Calculated properties

Calculations on KNbO3 (P4mm) (lattice: 3.9809) with PBE yield a lowest polar frequency in PBE of -179 cm⁻¹, negative if imaginary, a depth of the deepest polar well in PBE of 21.8 meV per formula unit, a polarisation at the well's bottom in PBE of 42.2 μC/cm² and a polar mode's effective charge in PBE of 11.81 e.